Calculated properties

r²SCAN predicts that vanadium (V, which isn't a vacancy) on Ge's site in rutile GeO2 (space group P42/mnm) (net spin 1 μB at charge 0 and 2 μB at charge -1) (remark: such energies were too low in their lab check) has a vertical electron photoionization energy of the defect in charge state -1 of 1.11 eV and a vertical luminescence energy for valence-band hole capture, initial defect charge -1 of 1.39 eV.
r2SCAN+rVV10 predicts that the reaction Br* + H* → HBr(g) (recombinative desorption) at the two atoms of the upper terrace's last dimer (Si-Br and Ge-H) on otherwise H-covered Si(001)-2×1 with rebonded SB steps (4.73 nm² cell) (remark: not checked against measurements) has a reaction energy to the separated products of 2.71 eV.
LAK on r2SCAN geometries predicts that the O atom (of those within 4 Å) whose 1s level changes most at an O vacancy (charge 0) in amorphous In-Ga-Zn oxide (In:Ga:Zn = 3:1:2) (remark: such values missed their lab check; a learned potential made the glass; some sites may ionize in a larger cell; some sites include a lasting rearrangement of the glass) has an absolute value of C_Q(¹⁷O), averaged over 24 sites of 2.98 MHz, a min abs(C_Q) of ¹⁷O over 24 sites of 0.29 MHz, a largest absolute ¹⁷O NQCC (C_Q) of 24 oxygen sites of 5.73 MHz, a spread (1 s.d.) in the absolute value of the nuclear quadrupole coupling constant C_Q of ¹⁷O among 24 sites of 1.19 MHz, a mean magnitude of the ¹⁷O quadrupolar coupling constant C_Q over the 5 sites coordinated by 3 In and 1 Zn of 1.80 MHz and a mean abs(C_Q) of ¹⁷O over 5 sites coordinated by 1 In, 1 Ga and 2 Zn of 3.13 MHz.
r²SCAN predicts that an yttrium substitutional on hafnium neighboring an interstitial fluorine atom (Y_Hf–F_i) in monoclinic HfO2 (in its lowest form at each charge) (remark: not checked against measurements) has a lowest principal value of the defect elastic dipole, q = -2, Fermi energy at the valence-band maximum (expansion positive) of 10.0 eV, a middle of the three eigenvalues of the elastic dipole P, charge state q = -2, Fermi level pinned at the VBM, P > 0 for expansion of 13.4 eV and a largest elastic dipole eigenvalue at charge -2, Fermi energy at the valence-band maximum (positive if the lattice expands) of 18.8 eV.
B3LYP-D4/C-PCM predicts that the first intermediate in the cleavage of the Zr–O bond of the ZrO2 cluster model Zr(OH)3-OZr(OH)3 by HF2⁻ in water (no further explicit waters, etchant at 1 mol/L, a path on which the metal first binds the new group; at this point: with the bond whole and a new group other than water on the metal) has a Zr–O distance to the leaving group of 1.979 Å, a zirconium–fluorine distance in the new bond of 2.001 Å and an angle between the newly formed bond and the leaving-group bond of 99 deg.
PBEsol predicts that vacancy-assisted diffusion of substitutional copper on zinc sites in zinc-blende ZnS (space group #216) (path: the lowest for long-range travel, charge -3) (remark: the pair may not be bound; not checked against measurements) has a lowest principal value of the elastic dipole difference, saddle point minus orientation-averaged ground state (positive = expansive) of -3.6 eV, a ΔP2 (ΔP1 ≤ ΔP2 ≤ ΔP3), principal values of the saddle-point elastic dipole minus the orientation-averaged ground-state dipole, positive = expansive of -0.6 eV and a ΔP_max, largest principal elastic dipole of the transition state after subtracting the orientation-averaged ground-state dipole (positive for dilatation of the crystal) of 2.8 eV.
ωB97M-V/SMD//B3LYP-D4 with 12 explicit outer waters gives the aqueous species Ag(C3H2O4)(OH)²⁻ (linear, singlet, ligand bound by 1 carboxyl O; ligand, in any protonation state: malonate) a Σq_IAO(outer H2O) of -0.67 e.
r2SCAN molecular dynamics predicts that the recoil ejection of Pd from the surface of bare Pd(111) (kick along the outward normal to the Pd atom, which has 9 Pd-Pd bonds to the surface and is outermost, 0.79 nm² cell at 0 K) (remark: this method missed its lab check on differences between elements' cohesive energies; r2SCAN probably overstates the slab's magnetism) has a minimum recoil energy for ejection of 5.49 eV and a ratio of threshold recoil energy to frozen-atom removal energy of 1.05.
DD-RSH-CAM predicts that a fluorine substitutional on arsenic (FAs) in ordered In0.25Al0.75As (space group #215) (an ordered alloy) has a F–Al nearest-neighbour bond length for charge +2 of 1.89 Å, a distance of the F atom from the lattice site, charge +2 of 0.95 Å, a F–Al nearest-neighbour bond length for charge 0 of 1.88 Å, a distance of the F atom from the lattice site, charge 0 of 1.30 Å, a F–Al nearest-neighbour bond length for charge -2 of 1.66 Å and a distance of the F atom from the lattice site, charge -2 of 1.23 Å.
r2SCAN+rVV10 gives a surface Mo atom (bonded to H and 10 Mo, and to Si of the adsorbate; level with the adsorbate-free surface's top heavy atom; one of 2 alike) beside reacted SiH3Cl (split into SiH2 (on Mo), H (on Mo) and Cl (on Mo)) on pristine Mo(110) (coverage 0.89 per nm²) (remark: other products may be lower) a length of the Mo–H bond of 1.83 Å, a minimum Mo–Mo bond length of 2.64 Å, a longest Mo–Mo bond length of 3.21 Å and a surface–adsorbate Mo–Si bond length of 2.47 Å.
HSE06 on r2SCAN geometries predicts that an In atom (bonded to 4 O; to 5 O without the defect; 2.65 Å from the defect) at an O vacancy (charge 0; the missing O was bonded to 3 In; nearest metals In at 2.0 Å, In at 2.3 Å, In at 2.6 Å, Zn at 3.2 Å and Zn at 3.3 Å) in amorphous In-Zn oxide (In:Zn = 1:1) (remark: such values missed their lab check, which had only other elements; a learned potential made the glass; it may ionize in a larger cell) has a C_Q(¹¹⁵In) of -125 MHz.
PBEsol on HSE06 geometries gives an interstitial silver atom (Ag_i) in beta-Si3N4 (space group #176) (charge -2, spin 1/2, about Cs symmetry, nucleus: Si with 4 N at 1.69 to 1.75 Å, 3.2 Å from the atom with the most spin, mean of 2 alike) (remark: this charge is never the stable one) a net spin within the atom's Voronoi cell of 0.010 electrons.
binary-encounter-Bethe (BEB) theory on G0W0 levels//ωB97X-D3(BJ) predicts that gaseous Hf(NCO)4 (name: tetrakis(isocyanato)hafnium) (remark: not checked against measurements) has a 100 eV total electron ionisation (EI) cross-section of 21.6 Å², a 200 eV total electron ionisation (EI) cross-section of 18.4 Å², a 500 eV total electron ionisation (EI) cross-section of 11.4 Å² and a 1000 eV total electron ionisation (EI) cross-section of 7.07 Å².
rev-vdW-DF2//r2SCAN+rVV10 predicts that the ligand transfer O* + Htfac → O-H* + tfac* (tfac = trifluoroacetylacetonate), which hands tfac to a top Ti atom (originally bonded to 5 O) on adsorbate-free rutile-type TiO2(110) (1.15 nm² cell) (remark: not checked against measurements; sensitive to the slab's thickness; the barrier may be largely the molecule's release from another site) has a forward activation barrier starting from the adsorbed reactant of 0.24 eV, a ΔETS (relative to the separated reactants) of -0.93 eV, a reverse reaction barrier of 0.83 eV and an overall barrier (largest rise from any state to a later one) of 0.24 eV.
r2SCAN+rVV10 gives the reaction Co(CO)3(NO) → Co(CO)2(NO)* + CO (neutral ligand's displacement) on α-cristobalite SiO2(101) with 4.9 single silanols per nm² (1.63 nm² cell) (remark: not checked against measurements) a precursor-state adsorption energy before reaction (negative = bound) of -0.51 eV, a net reaction energy including product desorption, from separated reactants to separated products of 0.86 eV, a reaction energy ΔE, separated reactants → adsorbed products (before desorption) of 0.67 eV and a product desorption energy of 0.19 eV.
HSE06 on r2SCAN+rVV10 geometries predicts that P42/nmc tetragonal HfO2, Y on 6.25% of cation sites, compensating O vacancies on 1.56% of O sites (clamped to the polar phase's (111) plane at -2% biaxial strain, in its own lowest orientation, one quasi-random Hf30Y2O63 cell) (remark: not checked against measurements; the tetragonal cell is distorted, and is tetragonal only on average) has an offset of the highest occupied level from that of the polar Pca2_1 film, aligned at the anions of -0.09 eV and a conduction band minimum relative to that of the polar Pca21 film (aligned at the anions) of 1.03 eV.